{"compound": "hydrogen-terminated Si(111) surface", "system": "reaction AsH3(g) + H* → AsH2* + H2(g) (exchange with a surface group; the two bonds swap partners) at a surface Si atom, simulation cell of area 1.15 nm²", "method": "rev-vdW-DF2//r2SCAN+rVV10", "remark": "not checked against measurements", "Ea (from the adsorbed state) [eV]": 1.80, "TS energy relative to isolated reactants [eV]": 1.65, "reverse activation barrier Ea,r with respect to the adsorbed products [eV]": 2.17, "overall energy barrier including desorption (largest rise from any state to a subsequent one) [eV]": 1.80}
{"compound": "bare TiN(100)", "system": "reaction Ru(dmbd)(CO)3 → RuC9H10O3* (in which its C bonds to the surface's N; Ru(dmbd)(CO)3 = tricarbonyl(2,3-dimethylbutadiene)ruthenium), 1.16 nm² cell", "method": "rev-vdW-DF2//r2SCAN+rVV10", "remark": "r2SCAN+rVV10 missed its lab check on barriers", "Ea from the adsorbed state [eV]": 0.64, "ETS relative to the separated reactants [eV]": -0.62}
{"compound": "amorphous Si3N4 with 4.3 NH2 and 4.3 NH per nm², carrying the product of N-H* + Ru(C6H6)(chd) → N-Ru(C6H6)(chd·H)*", "system": "reaction Ru(C6H6)(chd·H)* + H2 → Ru(chd·H)(H2)* + C6H6 (with the co-reactant's H-H bond parted), supercell area of 1.16 nm²", "method": "rev-vdW-DF2//r2SCAN+rVV10", "remark": "not checked against measurements; a lower path may exist; its edge-sharing tetrahedra may be unusually reactive; one patch of a glass that a learned potential made; the precursor's own reaction is doubtful; the slab has a lower form", "Ea from the adsorbed state [eV]": 0.49, "ETS relative to the separated reactants [eV]": 0.35}
{"compound": "methylated amorphous SiO2 (a model of SiOCH), with 2.8 Si-CH3 and 1.4 OH per nm²", "system": "reaction O-H* + B2H6 → O-BH2* + BH3* + H2 (with further changes of bonds), 1.45 nm² cell", "method": "r2SCAN+rVV10", "remark": "this method missed its lab check on barriers; one patch of a glass that a learned potential made; other bonds change too; the slab may have a lower form", "Ea from the adsorbed state [eV]": 1.10, "ETS relative to the separated reactants [eV]": 0.70}
{"compound": "Si0.5Ge0.5(100)-2×1 with one H saturating the dangling bond of each dimer atom", "system": "etch step (*GeH)(*Si)2SiF + HF(g) + H2O(g) → (*Si)2SiF2 + *GeH2 + H2O(g) (HF breaking the Si-Ge dimer bond, with H2O as the proton's relay), initial coordination shell of Si: F at 1.62 Å, two Si at 2.35 and 2.36 Å, Ge at 2.46 Å, rupture of the 2.46 Å bond, supercell area 1.22 nm²", "method": "r2SCAN+rVV10", "remark": "this method missed its lab check on barriers; one random arrangement of the alloy", "energy barrier from the adsorbed reactants to the transition state [eV]": 0.79, "TS energy relative to isolated reactants [eV]": -0.08, "reverse activation barrier with respect to the adsorbed final state [eV]": 1.65, "overall energy barrier (largest increase from any state to a subsequent one, including desorption) [eV]": 0.79}
{"compound": "H-precovered 4H-SiC(0001) surface with bilayer steps, bare only where the reaction needs open sites", "system": "reaction CH3* + H* → CH2* + H2(g) (elimination from an adsorbed fragment; the group's H leaves with the other site's H) at an atom of a step's edge and the lower terrace's nearest (C-CH3 and Si-H), surface supercell of 2.62 nm²", "method": "r2SCAN+rVV10", "remark": "not checked against measurements", "energy barrier [eV]": 3.44, "Eb,rev referenced to the adsorbed products [eV]": 1.43}
{"compound": "OH-terminated amorphous Al2O3 (7.2 OH nm⁻²)", "system": "reaction O-H* + SiMe3Cl → O-SiMe3* + HCl (SiMe3Cl = chlorotrimethylsilane), supercell area of 1.11 nm²", "method": "ωB97M-V//r2SCAN+rVV10", "remark": "r2SCAN+rVV10 missed its lab check on barriers; a lower path may exist; one patch of a glass that a learned potential made; other bonds change too; the slab has a lower form", "Ea from the adsorbed state [eV]": 0.50, "ETS relative to the separated reactants [eV]": -0.25, "greatest barrier out of a local minimum on the reaction path [eV]": 0.86}
{"compound": "clean Si(001)-2×1", "system": "reaction 2 Sb (top layer) → Sb2(g) + a dimer vacancy (desorption of a group V dimer) at the two atoms of one dimer (bare Sb and bare Sb), 2.36 nm² cell", "method": "r2SCAN+rVV10", "remark": "not checked against measurements; a spin crossing wasn't calculated; its electronic state is in doubt; no saddle was found", "energy barrier [eV]": 5.68}
{"compound": "bare Ru(0001) surface", "system": "reaction Zr(NMe2)4 → C8H23N4Zr* + H* (by C-H scission; Zr(NMe2)4 = tetrakis(dimethylamido)zirconium), supercell area of 1.01 nm²", "method": "r2SCAN+rVV10", "remark": "this method missed its lab check on barriers; crowded by its periodic images", "Ea from the adsorbed state [eV]": 0.42, "ETS relative to the separated reactants [eV]": -3.69}
{"compound": "fluorinated β-Ga2O3(010), θ(F) = 11.6 nm⁻²", "system": "ligand transfer F* + Al(C2H5)3 → C2H5* + AlF(C2H5)2, which hands C2H5 to a top Ga atom (originally bonded to 3 F and 2 O), cell area 1.37 nm²", "method": "ωB97M-V//r2SCAN+rVV10", "remark": "r2SCAN+rVV10 missed its lab check on barriers; a ligand has nearly transferred in the adsorbed state; the saddle may be that of another motion; the surface is metastable, as it has a lower form", "intrinsic activation energy (relative to the adsorbed reactant) [eV]": 0.28}
{"compound": "clean Ge(001)-(2×1) surface, εxx = εyy = +1.5%", "system": "reaction PH3(g) → PH2* + H* (dissociative adsorption) at the two atoms of one dimer (bare Ge and bare Ge), surface supercell of 2.64 nm²", "method": "r2SCAN+rVV10", "remark": "this method missed its lab check on barriers", "activation barrier from the adsorbed state [eV]": 0.82, "ETS relative to separated reactants [eV]": -0.22, "reverse activation energy [eV]": 1.37}
{"compound": "fluorinated monoclinic ZrO2(-111) surface at a F coverage of 18.0 nm⁻²", "system": "ligand transfer F* + Si(CH3)4 → CH3* + SiF(CH3)3, which hands CH3 to a top Zr atom (originally bonded to 5 F and 3 O), cell area 1.33 nm²", "method": "ωB97M-V//r2SCAN+rVV10", "remark": "r2SCAN+rVV10 missed its lab check on barriers; a higher saddle may lie on the way; a lower path may exist; other bonds change too; the starting site has a lower form; the surface is metastable, as it has a lower form", "intrinsic activation energy (relative to the adsorbed reactant) [eV]": 1.49, "transition state energy with respect to the separated reactants [eV]": 1.06, "reverse barrier height referenced to the adsorbed products [eV]": 1.02}
{"compound": "bare W(110) surface", "system": "reaction SiMe3(OMe) → SiMe3* + OMe* (SiMe3(OMe) = methoxytrimethylsilane), supercell area of 1.13 nm²", "method": "optB88-vdW//r2SCAN+rVV10", "remark": "r2SCAN+rVV10 missed its lab check on barriers", "Ea from the adsorbed state [eV]": 0.62, "ETS relative to the separated reactants [eV]": -0.26}
{"compound": "OH-terminated amorphous HfO2 (6.7 OH nm⁻²)", "system": "reaction [C4H9S]* + Hf(OtBu)4 → OtBu* + [C4H9S]Hf(OtBu)3 (Hf(OtBu)4 = tetrakis(tert-butoxo)hafnium) at a full inhibitor layer of butanethiol (bound by BuSH + OH* → C4H9S* + H2O; 3.3 per nm²), supercell area of 1.19 nm²", "method": "ωB97M-V//r2SCAN+rVV10", "remark": "not checked against measurements; crowded by its periodic images; from a constrained structure, not a true saddle; one patch of a glass that a learned potential made", "Ea from the adsorbed state [eV]": 1.64}
{"compound": "bare anatase TiO2(101) slab", "system": "etch step COF2(g) → COF (on 1 O and 1 Ti) + F (on 1 Ti) (COF2 breaking its C-F bond), in-plane cell area of 1.16 nm²", "method": "HSE06-D3(BJ)//r2SCAN+rVV10", "remark": "not checked against measurements; the path starts from an adduct; the saddle covers only a later part of the step", "energy barrier from the adsorbed reactants to the transition state [eV]": 0.50, "TS energy relative to isolated reactants [eV]": -0.07, "ΔE‡_overall (maximum of Ej − Ei with state j after state i) [eV]": 0.50}
{"compound": "bare NiO(100)", "system": "etch step Cl2(g) → 2 Cl (each on 1 Ni) (Cl2 breaking its Cl-Cl bond), 1.38 nm² cell", "method": "r2SCAN+rVV10", "remark": "not checked against measurements; a spin crossing wasn't calculated; no Hubbard U; no saddle was found", "activation barrier relative to the initial state [eV]": 0.00}